DFT results

## Gd1 O6 Rb1 Ti2 (Cmc21)
HSE06 results
remark: without LO-TO splitting
ω_max(Γ): 847 cm^-1

## Ca1 Mg1 Mn2 O4 (Cmmm)
r²SCAN results
remark: without LO-TO splitting
ω_max(Γ): 531 cm^-1

## B1 Lu1 O3 (R-3c)
PBE0 results
remark: without LO-TO splitting
ω_max(Γ): 1261 cm^-1

## In1 Nb1 O3 (R3m)
r²SCAN results
remark: without LO-TO splitting
ω_max(Γ): 606 cm^-1

## KVO3 (Pma2)
r²SCAN results
remark: without LO-TO splitting
ω_max(Γ): 1006 cm^-1

## Sb3 Sr2 Te8 Y1 (C2/m)
r2SCAN+rVV10 results
remark: without LO-TO splitting
ω_max(Γ): 175 cm^-1

## Al2CrV3O12 (C2/m)
r2SCAN+U results
remark: without LO-TO splitting
ω_max(Γ): 971 cm^-1

## CaAu2O4 (I41/a)
B3LYP results
remark: without LO-TO splitting
ω_max(Γ): 632 cm^-1